Cd4BeSe5 in I-4 | HSE06 | calculated band gap E_g 1.9 eV
orthorhombic K2 Pd1 S2 in No. 71 | HSE06 | calculated band gap E_g 2.2 eV